Calculated properties

Cs2Mo6Se3S3 (P-6) by r2SCAN+rVV10 => volume 24.4 Å³/atom
In7Mg4TlS16 (P2/m) by r²SCAN => density 4.28 g/cm³, energy above competing phases 24 meV/atom, cohesive energy 3.59 eV/atom
(010) Ru2Er3Ge3 surface (Cmcm) by RPBE (remark: on (010), nearest to Ge) => barrier to splitting adsorbed N2 in RPBE 1.16 eV, barrier to splitting gaseous N2 in RPBE 0.67 eV, energy of N2's fragments side by side in RPBE -1.30 eV, transition-state energy for splitting N2 in RPBE 0.67 eV
ScPt2Al (Fm-3m) by GGA-PBEsol => calculated band gap 0.00 eV